Computed values

[r2SCAN on HSE06 geometries] Ge, S–vacancy pair (S_Ge–V_Ge), at the measured lattice, charge +1, spin 1/2, about Cs symmetry, nucleus: Ge with 3 Ge at 2.46 to 2.48 Å, with the most spin (remark: probably depends on the cell's size; sensitive to the k-mesh; rough, as it's sensitive to the k-mesh; the isotropic part lacks core polarization): isotropic hyperfine coupling A_iso of the ⁷³Ge nucleus = -157 MHz, ⁷³Ge dipolar hyperfine constant T (A∥ = a_iso + 2T) = -13.8 MHz